formula; space group; theory; atomic volume [Å^3/atom]
PbSi3C2Ge2; P-4m2; r2SCAN; 16.8
C4H4I2HgN2; C2/c; r2SCAN+D3(BJ); 16.8